Computed values

substitutional nitrogen impurity (N_O) in low-density (5.24 g cm⁻³) amorphous InGaZnO4, oxygen position formerly bound to one gallium (1.87 Å) and two indium atoms (2.11, 2.15 Å) by HSE06 (remark: a learned potential made the glass; not checked against measurements, and a related check on crystals missed; one site in one model) => reaction energy of filling the O vacancy (negative if favourable) (from ½N2, charge 0 when empty and -1 when filled, Fermi level at the conduction band minimum) -0.01 eV, reaction energy of filling the O vacancy (negative if favourable) (from ½N2, charge +2 when empty and -1 when filled, Fermi level at the conduction band minimum) -0.68 eV